DFT results

formula & symmetry & case & theory & remark & result \\
\hline
Al2Cu & I4/mcm & free-standing (110) nanofilm (thickness 1.84 nm), [001] transport at 300 K, 17-atomic-layer slab with two Al-terminated surfaces, each cleaved 1.35 Å above the underlying Al layer, top side carrying an ordered O adlayer of 4.9 × 10¹⁴ atoms/cm² & PBEsol on rescaled r2SCAN geometries & not checked against measurements & Sharvin conductance per unit width 14.9 G₀/nm; area-specific ballistic conductance G_bal/A 0.627 ×10¹⁵ S/m²; ballistic conductance per area normalized to the bulk value 0.548; electrical conductivity normalized to the bulk value for the same constant relaxation time 0.352; ballistic conductance normalised by that of the bare film for the same transport direction 0.722 \\
Mo & Im-3m & free-standing (110) nanofilm (thickness 0.89 nm), 4 ML, T = 300 K, I ∥ [001] & r2SCAN & not checked against measurements & Sharvin conductance per unit width 19.6 G₀/nm; area-specific ballistic conductance G_bal/A 1.70 ×10¹⁵ S/m²; ballistic conductance per area normalized to the bulk value 1.38; electrical conductivity normalized to the bulk value for the same constant relaxation time 1.18 \\
AlNi & Pm-3m & free-standing (100) nanofilm (thickness 0.72 nm), 5 atomic layers, Al-terminated on both sides, ordered H adlayer of 6.1 atoms/nm² on the top surface, T = 300 K, transport along [010] & r2SCAN & not checked against measurements & Sharvin conductance per unit width 7.02 G₀/nm; area-specific ballistic conductance G_bal/A 0.760 ×10¹⁵ S/m²; ballistic conductance per area normalized to the bulk value 0.769; electrical conductivity normalized to the bulk value for the same constant relaxation time 0.862 \\
Cu & Fm-3m & free-standing 3.1 nm thick (111) film, 15 atomic layers, with 9 N atoms/nm² adsorbed in an ordered layer on the top face, 300 K, current along [1-21] & PBEsol on rescaled r2SCAN geometries & not checked against measurements & Sharvin conductance per unit width 37.1 G₀/nm; area-specific ballistic conductance G_bal/A 0.932 ×10¹⁵ S/m²; ballistic conductance per area normalized to the bulk value 0.819; electrical conductivity normalized to the bulk value for the same constant relaxation time 0.618; ballistic conductance normalised by that of the bare film for the same transport direction 0.850 \\
AlRu & Pm-3m & free-standing (100) nanofilm (thickness 1.04 nm), 7 atomic layers, Al-terminated on both sides, ordered O adlayer of 5.6 atoms/nm² on the top surface, T = 300 K, transport along [010] & r2SCAN & not checked against measurements & ballistic conductance per width G/W at -0.2 eV relative to the Fermi level 10.6 G₀/nm; ballistic conductance per width G/W at -0.1 eV relative to the Fermi level 9.37 G₀/nm; ballistic conductance per width G/W at +0.1 eV relative to the Fermi level 7.91 G₀/nm; ballistic conductance per width G/W at +0.2 eV relative to the Fermi level 7.64 G₀/nm \\
CoSi2 & Fm-3m & free-standing (100) nanofilm (thickness 0.71 nm), 5 atomic layers, Si-terminated on both sides, ordered F adlayer of 7.1 atoms/nm² on the top surface, T = 300 K, transport along [011] & PBEsol on rescaled r2SCAN geometries & not checked against measurements & ballistic conductance per width G/W at -0.2 eV relative to the Fermi level 7.59 G₀/nm; ballistic conductance per width G/W at -0.1 eV relative to the Fermi level 6.84 G₀/nm; ballistic conductance per width G/W at +0.1 eV relative to the Fermi level 7.26 G₀/nm; ballistic conductance per width G/W at +0.2 eV relative to the Fermi level 7.29 G₀/nm \\
AlIr & Pm-3m & free-standing (110) nanofilm (thickness 1.06 nm), 5-atomic-layer slab, ordered O adsorption on the top side at a coverage of 7.9 × 10¹⁴ atoms/cm², conduction along [1-10] at 300 K & PBEsol on rescaled r2SCAN geometries & not checked against measurements & Sharvin conductance per unit width 4.00 G₀/nm; area-specific ballistic conductance G_bal/A 0.293 ×10¹⁵ S/m²; ballistic conductance per area normalized to the bulk value 0.913; electrical conductivity normalized to the bulk value for the same constant relaxation time 0.606; ballistic conductance normalised by that of the bare film for the same transport direction 0.535 \\
Rh & Fm-3m & free-standing 0.95 nm thick (100) film, 5 atomic layers, 300 K, current along [011] & PBEsol + non-self-consistent spin-orbit coupling on rescaled r2SCAN geometries & not checked against measurements & Sharvin conductance per unit width 20.5 G₀/nm; area-specific ballistic conductance G_bal/A 1.68 ×10¹⁵ S/m²; ballistic conductance per area normalized to the bulk value 0.738; electrical conductivity normalized to the bulk value for the same constant relaxation time 0.541 \\